{"formula": "La2Cu2O5", "sg": "Pbam, No. 55", "xc": "r²SCAN+U", "stabilization energy of the most stable spin configuration found, collinear or not, relative to the trial's own configuration [meV per magnetic atom]": 0.0, "noncollinear stabilization energy with the crystal structure held fixed [meV per magnetic atom]": 0.0, "noncollinear stabilization energy relative to the most stable collinear configuration [meV per magnetic atom]": 0.0, "energy lowering from the most stable planar or collinear to a non-coplanar spin structure [meV per magnetic atom]": 0.0, "ΔE = E(FM) − E(lowest order, noncollinear included) [meV per magnetic atom]": 161, "magnetisation μ₀M with spins free to rotate [T]": 0.00}
{"formula": "FeMoO4", "sg": "Cmmm, No. 65", "xc": "r²SCAN+U", "stabilization energy of the most stable spin configuration found, collinear or not, relative to the trial's own configuration [meV per magnetic atom]": 0.0, "noncollinear stabilization energy with the crystal structure held fixed [meV per magnetic atom]": 0.0, "noncollinear stabilization energy relative to the most stable collinear configuration [meV per magnetic atom]": 0.0, "energy lowering from the most stable planar or collinear to a non-coplanar spin structure [meV per magnetic atom]": 0.0, "ΔE = E(FM) − E(lowest order, noncollinear included) [meV per magnetic atom]": 80, "magnetisation μ₀M with spins free to rotate [T]": 0.00}